First-principles data

nickel monosilicide (NiSi) (Pnma), Ga(Si) / optB86b-vdW on r2SCAN geometries (remark: not checked against measurements) / solution energy of Ga relative to bulk Ga and bulk Si 0.16 eV